DFT results

* CoMnS3 (P21/m, #11): PBEsol K_0 86 GPa
* FeCoPt4Ni2 (I4/mmm, #139): PBEsol K_0 245 GPa